HSE06 predicts that Ba2ZnTeO6 (space group Fm-3m) has a magnetic moment of 0.00 μB per atom. r2SCAN gives Y6IrO12 (space group R-3) a magnetic moment of 0.00 μB per atom. r2SCAN+rVV10 predicts that Mg3H4O (space group P3m1) has a magnetic moment of 0.00 μB per atom. r2SCAN+U predicts that Cs3NiO3 (space group P-1) has a magnetic moment of 0.00 μB per atom.